## BN [F-43m], interstitial B, charge 0, spin 1/2, about C2v symmetry, nucleus: B with 4 N at 1.52 to 1.57 Å, 3.55 Å from the atom with the most spin, mean of 4 alike
r²SCAN on HSE06 geometries results
quadrupole coupling eQVzz/h of ¹¹B: 0.27 MHz
net spin on the atom (in its Voronoi cell): 0.005 electrons

## α-quartz SiO2 [P3221], boron in an interstitial position (B_i), charge +2, spin 1/2, about C1 symmetry, nucleus: B with 3 O at 1.48 to 1.54 Å and 1 Si at 2.33 Å, part of the defect and with the most spin
HSE06 hybrid DFT results
remark: this charge is never the stable one
quadrupole coupling eQVzz/h of ¹¹B: -1.91 MHz
field-gradient asymmetry η: 0.43
net spin on the atom (in its Voronoi cell): 0.729 electrons
net s spin on the atom (in its PAW sphere): 0.131 electrons
net p spin on the atom (in its PAW sphere): 0.305 electrons

## 3C-SiC, boron substitutional on carbon (BC), 3C polytype, charge 0, spin 1/2, about C1 symmetry, nucleus: B with 4 Si at 1.92 to 2.02 Å, part of the defect and with the most spin
r²SCAN on HSE06 geometries results
quadrupole coupling eQVzz/h of ¹¹B: 2.00 MHz
net spin on the atom (in its Voronoi cell): 0.298 electrons